{"compound": "STe2Y6(1 0 2)", "space_group": "P21/c", "method": "DFT (r2SCAN)", "E_surf [J m-2]": 0.9}
{"compound": "AlNbPd2(2 1 1)", "space_group": "Fm-3m", "method": "DFT (r2SCAN)", "E_surf [J m-2]": 1.9}
{"compound": "marcasite-type NiSe2", "space_group": "Pnnm", "method": "DFT (r2SCAN)", "shear modulus [GPa]": 49, "modulus of elasticity [GPa]": 122}
{"compound": "Ni4Sc3Y", "space_group": "R-3m", "method": "DFT (r2SCAN)", "net magnetization [Bohr magnetons per atom]": 0.0}
{"compound": "MoO33Ta12", "space_group": "C2", "method": "hybrid DFT (HSE06)", "calculated direct gap Eg^dir [eV]": 4.17, "calculated E_gap with SO coupling [eV]": 3.80, "density ρ [g/cm³]": 7.32, "decomposition energy ΔEd (compound minus competing phases) [meV atom⁻¹]": -19}
{"compound": "rhombohedral cuprous ferrite", "system": "temperature: 300", "method": "Boltzmann equation in PET-OMat, on a structure that the potential relaxed and DFT didn't", "mean relative phonon linewidth at room temperature (BTE, machine-learning potential) [%]": 4.63, "wave-like tunneling fraction of κL at room temperature from the Boltzmann transport equation with a machine learning potential [%]": 0.95, "fractional four-phonon scattering rate Γ4/Γ_tot of heat-carrying phonons at room temperature from the Boltzmann transport equation (BTE) using an ML interatomic potential [%]": 18.1, "phonon mean free path at 50% cumulative lattice thermal conductivity at room temperature (BTE, machine-learning potential) [nm]": 37.9}
{"compound": "Co13Pt3", "space_group": "P-6m2", "method": "r²SCAN+rVV10", "net magnetization [Bohr magnetons per atom]": 1.6}
{"compound": "MnSnTe4Tl2", "space_group": "I-42m", "method": "PBEsol+U, on the structure from r²SCAN+rVV10", "high-frequency dielectric constant ε∞": 13.88}
{"compound": "N3YZr2(1 1 0)", "space_group": "I4/mmm", "method": "DFT (r2SCAN)", "work function φ [eV]": 1.8}
{"compound": "Sc6Ni16Ge7", "space_group": "Fm-3m", "method": "r²SCAN+rVV10", "volume per atom [Å3/atom]": 13}
{"compound": "stannite-type Cu2HgSnTe4(1 0 2)", "method": "r²SCAN+rVV10", "E_surf [J m-2]": 0.5}
{"compound": "behoite (beryllium hydroxide)", "system": "(1 0 1) slab", "method": "DFT (r2SCAN)", "ionisation energy [eV]": 6.7}